formula	space group	functional	result
Li4BiScO6	C2, monoclinic	r²SCAN + SOC	magnitude of the valence-band spin splitting 1 meV; conduction-band spin splitting 0.00 meV
C9H10AgClN6O4	P-1, triclinic	r²SCAN + SOC	magnitude of the valence-band spin splitting 0.00 meV; valence-band linear Rashba/Dresselhaus spin-splitting coefficient 0.00 eV Å; conduction-band spin splitting 0.00 meV; conduction-band spin-splitting coefficient α 0.00 eV Å